* Ga dangling bond (backed by three N) with added H near the interface of Al2O3 on Al0.25Ga0.75N(0001), 0.8 Å into the Al$_{0.25}$Ga$_{0.75}$N from its (0001) gallium-face interface with Al$_{2}$O$_{3}$ (interface 1): TASK (remark: one site in one model; one charge is only metastable; a lower structure may be missing; the passivant doesn't stay bonded at the defect; the defect moves or rebonds away from this site; the same calculation in HSE06 missed its lab check) +1/0 CTL relative to the Al$_{0.25}$Ga$_{0.75}$N VBM -0.01 eV
* V_N near the interfaces of Si$_{3}$N$_{4}$ on polar-terminated Al$_{0.25}$Ga$_{0.75}$N, Al$_{0.25}$Ga$_{0.75}$N(000$\bar{1}$)/a-Si$_{3}$N$_{4}$, N face, interface 2, 5.3 Å into a-Si$_{3}$N$_{4}$, site coordinated by 3 Si: HSE06 hybrid DFT (remark: one site in one model; includes a wider rearrangement of the stack; not converged with the cell's size; this method missed its lab check) +3/+1 CTL relative to the Al$_{0.25}$Ga$_{0.75}$N VBM 2.01 eV, depth of the (+3/+1) level below the Al$_{0.25}$Ga$_{0.75}$N conduction band minimum 1.71 eV, +3/+1 CTL referenced to the VBM of amorphous Si$_{3}$N$_{4}$ 1.31 eV, (+3/+1) charge transition level below the CBM of amorphous Si$_{3}$N$_{4}$ 3.13 eV